Calculated properties

AlLiGe2As4 (#82); an independent-particle absorption spectrum (r2SCAN+rVV10, shifted to HSE06's gap); limiting solar efficiency of a film 100 nm thick: 17.0 %; birefringence at 589 nm: 0.072; refractive index at 589 nm: 3.95; computed height of the onset of absorption above the band gap: 0.25 eV
CsSnI3 (P4/mbm); an independent-particle absorption spectrum (r2SCAN+rVV10, shifted to HSE06's gap); limiting solar efficiency of a film 100 nm thick: 14.7 %; birefringence at 589 nm: 0.082; refractive index at 589 nm: 3.07; computed height of the onset of absorption above the band gap: 0.15 eV
alpha-GeTe (R3m); r2SCAN with independent particles and HSE06's gap; limiting solar efficiency of a film 100 nm thick: 20.5 %